DFT results

transition-state theory on optB88-vdW//r2SCAN+rVV10 (no better than guessing on published processes) gives the initial uptake of trimethylindium after the inhibitor (dimethylamino)trimethylsilane (100 Pa; a layer with a one-molecule gap in each cell wherever it stays) on bare TiN(100) versus amorphous SiO₂ with 4.1 OH per nm² (under 10 Pa of precursor) (remark: r2SCAN+rVV10 missed its lab check on sticking probabilities; first steps on ideal surfaces, not a film's selectivity; one patch of a glass that a learned potential made; the limits are for a further step that takes 1 s or no time; the slab has a lower form; this approach missed its lab check on selectivity; uptake on SiO2 may be too high) a lower limit of log10(uptake rate on TiN(100) / uptake rate on SiO₂) at 150 °C of -0.9, a lower limit of log10(uptake rate on TiN(100) / uptake rate on SiO₂) at 250 °C of -3.1, an upper limit of lg(R_TiN(100)/R_SiO₂) at T = 150 °C of 5.6 and an upper limit of lg(R_TiN(100)/R_SiO₂) at T = 250 °C of 5.6.